Simulation summary

Within GGA-PBEsol, cubic Ni4CdSc (space group F-43m) (-1% uniaxial strain along [001]) (remark: without LO-TO splitting) is found to have a top zone-centre optical mode of 357 1/cm.
BaIrSiO6 (space group P312) was studied in GGA-PBEsol, where its magnetization M equals 0.14 μB/atom.
tetragonal AcLi2BSe4 (space group I-42m) was studied in PET-OMat-S+D3(BJ) (machine-learned potential), where its enthalpy of formation equals -1.16 eV atom⁻¹.
monoclinic Hg3NI3 (space group Pm) was studied in HISS+SOC, where its atomic volume equals 30.9 Å^3/atom.
Within OFR2, Ga3BP4 (space group P-4m2) (+0.75% biaxial strain in the (001) plane) is found to have a total energy per atom referenced to zero strain of 1.085 meV/atom and a mean in-plane stress σ_∥ (positive = tensile) of 1.156 GPa.
rhombohedral HgNa2Rb2As2 (space group R-3m) (on the lattice of K2Na2HgAs2) was studied in DD-r2SCANH, where its calculated E_gap equals 2.01 eV.
Within r²SCAN, Ti2Nb4C3 (space group P-3m1) is found to have an a of 3.102 Å, a c of 14.85 Å, a ρ of 6.754 g cm⁻³ and an average nearest-neighbor distance of 2.170 Å.
Within r²SCAN, Hf2Sn (space group I4/mcm) is found to have an electron-phonon resistivity at 300 K of 40.1 μΩ cm.
Ni3Se4O2 (space group R3) was studied in LDA, where its average DOS within approximately ±0.4 eV of the Fermi level equals 0.633 states/eV per atom, its Hill shear modulus equals 12.77 GPa, its Young's modulus (Voigt–Reuss–Hill average) equals 36.84 GPa, its frequency of the highest optical mode at Γ in the computed cell equals 702.4 1/cm and its isotropic Poisson ratio (VRH) equals 0.443.
Within LDA, rhombohedral AlYCO (space group R-3m) is found to have an enthalpy of formation of -1.82 eV atom⁻¹.
RhPtZnSn (space group Pmmm) was studied in MS0, where its calculated E_gap equals 0.00 eV.
half-Heusler RuZrTe was studied in SCAN, where its directional harmonic mean hole mass ⟨1/m_h*⟩⁻¹ equals 0.694 mₑ.
tetragonal Si7C (space group P-4m2) (-1.6% biaxial strain in the (110) plane) was studied in GFN1-xTB (tight binding), where its average DOS within approximately ±0.2 eV of the Fermi level equals 0.036 states/eV per atom, its total energy per atom referenced to zero strain equals 4.676 meV/atom and its mean in-plane stress σ_∥ (positive = tensile) equals -2.513 GPa.
Within MACE-MPA-0 (machine-learned potential), tetragonal TaLiNaCsS4 (space group I-4) (at 1 GPa) is found to have an atomic volume of 27.6 Å^3/atom.
Within r²SCAN, orthorhombic In2ScN3 (space group Imm2) is found to have a directional harmonic mean hole mass ⟨1/m_h*⟩⁻¹ of 1.087 mₑ.
Within HSE, cubic Pd2ScY (space group Fm-3m) (on the lattice of YScCu2) is found to have an average DOS within approximately ±0.2 eV of the Fermi level of 0.527 states/eV per atom and an avg. Fermi velocity v_F of 7.570 10⁵ m/s.